YAuO2 (R-3m), (11-20) surface, 12.4 Å film / HISS / computed smallest direct gap 3.826 eV
HfAuAg, (110) film, about 8 Å thick, with Cd for the outermost Ag / HISS / density of states within about 0.2 eV of the Fermi level 0.480 states/eV per atom
Ra2ZnBi2 (C2/c), Va_{Ra}[0], 30-atom cell, μi = μi(pure element) / r2SCAN / formation energy 3.53 eV
calcium fluorotitanate (Fm-3m), (001) face, 12.3 Å thick film / SOGGA / computed band gap 4.63 eV
LaH2Cl, Va_{H}[0] (6-fold site) in a sheet, supercell size: 72 atoms / HSE12s / ionization energy 4.98 eV
zinc indium selenide (P-42m), Va_{Se}[0], 28-atom cell, μi = μi(pure element) / r2SCAN+D3(BJ)-ATM / formation energy 2.33 eV
ScZr4N5 (I4/m), (110) face, 5.1 Å thick film / r2SCAN (remark: doubtful) / work function 2.32 eV
CsNaZnS2, (001)-oriented film, roughly 8 angstroms thick, using the ordered phase's crystallographic axes, outermost sulfur atoms replaced by selenium / HSEsol / ionization energy 5.11 eV
NiCo2Ge2 (P-6m2) / r2SCAN (remark: not the ground state) / formation energy -0.06 eV/atom
MgGa5 (C2/m), (110) face, 11.0 Å thick film / PBEsol / work function 4.24 eV
Sc8C5 (C2/m), Hf_{Sc} (site 2 of 3), 1-in-16 replacement / r2SCAN / density of states within about 0.4 eV of the Fermi level 0.554 states/eV per atom
MgZn3O4 (I4/mmm), (100) face, 4.3 Å thick film / HSE06 / ionization energy 5.72 eV
Mo5Pt4 (I4/mmm) / PET-OMAD-S (machine-learned potential) / lowest optical phonon at the zone centre (negative if imaginary) 111.6 cm⁻¹
cesium sodium iron chloride double perovskite, (110) face, 7.3 Å thick film / HISS / largest spin moment on one atom 4.216 μB
Ni6Cu7Al (Amm2), Zn_{Ni} (site 1 of 6), doped with 16.7% zinc / r2SCAN / lattice constant a 4.111 Å / lattice constant b 2.567 Å / lattice constant c 30.21 Å / mean distance from the doped site to its 12 nearest neighbours 2.577 Å / change in volume per atom 2.273 %
Co2Ni3Al2 (C2/m), (100) face, 3.7 Å thick film / PBEsol / surface energy 2.55 J/m2
TaSn3SSe7 (Pm) / HSE06+D3(BJ) / density of states within about 0.4 eV of the Fermi level 0.130 states/eV per atom
Sb4S3Se3 (Pmc21), two-dimensional (2D) nanosheet, 2 monolayers / r2SCAN+D3(BJ) / mean distance to the nearest neighbour 2.577 Å / height between the outermost atoms 10.79 Å / mean spacing of the layers 5.832 Å
Rb2PdI6 (I4/m), (101) surface, 19.0 Å film / LAK / electron affinity 5.13 eV
TaNb5Mo6 (Immm), (001) surface, 6.8 Å film / PBEsol / density of states within about 0.2 eV of the Fermi level 1.165 states/eV per atom
YMnC2 (P63/mmc) / PBEsol (remark: without LO-TO splitting) / highest zone-center phonon frequency 1062 cm-1
YNi3Zn2 (Cmmm), Y_{i}[0], 36-atom cell, μi = μi(pure element) / LDA (remark: doubtful: it includes the strain energy of another functional's geometry) / formation energy 2.20 eV
Cd4HgS2Se3 (R3m) / PBEsol / lowest optical phonon at the zone centre (negative if imaginary) 19.98 cm⁻¹
Na3Ag3Mn3Te5S (P3), well-separated dopants / HSE06 (remark: not the ground state) / computed widest gap near the Fermi level 1.063 eV / computed gap between filled and empty levels 1.063 eV / net spin moment of the cell 30 μB / largest spin moment on one atom 4.572 μB / interaction energy of the pair (negative for attraction) -0.042 eV
Pd2CuIn (I4/mmm), (100) face, 6.1 Å thick film / r2SCAN / work function 4.41 eV
TaW2S6 (Cm), Va_{S}[0] (site 4 of 6), supercell size: 27 atoms / rVV10 / density of states within about 0.4 eV of the Fermi level 0.392 states/eV per atom
La8Ga2Si (P-1), Ga_{i}[0], supercell size: 33 atoms / PBEsol / density of states within about 0.4 eV of the Fermi level 1.052 states/eV per atom
YTi2Ir2, (100) film, about 8 Å thick (on the ordered crystal's own axes), with Rh for the outermost Ir / PBEsol / net magnetic moment 0.15 μB/atom
Ta5Cu (C2/m), (110) face, 6.4 Å thick film / r2SCAN+SOC (remark: doubtful: it includes the strain energy of another functional's geometry) / surface energy 2.83 J/m2
Li2MoOF5 (Cm), neutral F interstitial, 27-atom cell / revM11 (remark: doubtful) / computed widest gap near the Fermi level 9.042 eV
RhCo (P4/mmm), (110) face, 9.2 Å thick film / BEEF-vdW / surface energy 2.17 J/m2
PtSeTe (C2/m), V substituting for Pt (next to 6 Se), 1 in 12 / HSE12s / net spin moment of the cell 1.994 μB / largest spin moment on one atom 1.965 μB